Simulation summary

DFT-r2SCAN gives Mg2GaO2(BO3) (Pbam) (at 300 K) a median heat-carrier speed in the most thermally conductive direction of 3.9 km/s and a τ_median of heat carriers along the axis of largest κ of 3.8 ps.
r2SCAN+rVV10 gives monoclinic Ta2MoSeS5 (Cm) a heat of formation of -1.08 eV per atom.
DFT-r2SCAN predicts that cubic strontium aluminum oxide (Sr6Al7O16) (I-43d) has a Sr-projected ⟨ωph⟩ of 137 cm^-1, an Al-projected ⟨ωph⟩ of 476 cm^-1 and an O-projected ⟨ωph⟩ of 441 cm^-1.
r2SCAN+rVV10 and r2SCAN gives Sr4AsNTe (Cmcm) a strongest infrared line wavenumber of 344 cm^-1, an infrared intensity IIR of the strongest IR-active phonon of 1275 km/mol, a summed IR intensity ΣI_IR of 4751 km/mol and a highest infrared-active longitudinal optical mode frequency of 410 cm^-1.